Computed values

Compound, Case, Theory, Remark, Quadrupole coupling C_Q of ²H [MHz], Field-gradient asymmetry η
amorphous InGaZnO4 with a low mass density of 4.75 g cm⁻³, "H atom (of a hydroxyl; nearest O at 0.972 and 2.45 Å; its O has Zn at 1.94 Å (which has 4 O), Zn at 2.13 Å (3 O), In at 2.17 Å (6 O)) at interstitial H (charge -1; as a hydroxyl; nearest metals Zn at 2.4 Å, In at 2.5 Å, Zn at 2.5 Å, Zn at 2.9 Å and Ga at 3.1 Å)", LAK on r2SCAN geometries, "such values missed their lab check, which had only other elements; a learned potential made the glass; metals trap two of the electrons, and in HSE06 such forms are almost never as stable as charge +1", 0.280, 0.04